Compound, Space group, Functional, Result, experiment
monoclinic InAlPSb, Pm, DFT (PBE), density 4.363 g/cm³; mean distance to the nearest neighbour 2.544 Å; lattice constant a 7.444 Å; lattice constant b 4.290 Å; lattice constant c 7.454 Å; β of the conventional cell 109.7 °, -
monoclinic ScAl2In3N6, Cm, DFT (PBEsol), density 5.425 g/cm³; mean distance to the nearest neighbour 1.980 Å; lattice constant a 5.828 Å; lattice constant b 10.12 Å; lattice constant c 5.810 Å; β of the conventional cell 109.5 °, -
orthorhombic CdCO3, Pnma, r2SCAN meta-GGA, density 4.803 g/cm³; mean distance to the nearest neighbour 1.493 Å; lattice constant a 6.469 Å; lattice constant b 8.161 Å; lattice constant c 4.517 Å; mean distance from Cd to its 6 nearest neighbours 2.310 Å, "CdCO3 (otavite, R-3c): density = 5.0265 g/cm³ (X-ray)"
rhombohedral Al3InO6, R3, DFT-LDA, density 5.234 g/cm³; mean distance to the nearest neighbour 1.885 Å; lattice constant a 4.927 Å; lattice constant c 13.21 Å; mean distance from In to its 6 nearest neighbours 2.157 Å; mean distance from Al to its 6 nearest neighbours 1.920 Å, -